Q: What does r²SCAN give for the (100) surface of Zn2SeS (P-4m2)?
A: The specific surface energy is 0.47 J m⁻².

Q: What does r²SCAN+rVV10 give for the (100) surface of LiBiSiS4 (P4/nbm)?
A: The specific surface energy is 0.21 J m⁻².

Q: What does r²SCAN give for HgZnGeS4(001) surface (I-4)?
A: The specific surface energy is 0.48 J m⁻².

Q: What does r²SCAN give for the (110) surface of Nb2RhB2 (P4/mnc)?
A: The specific surface energy is 2.76 J m⁻².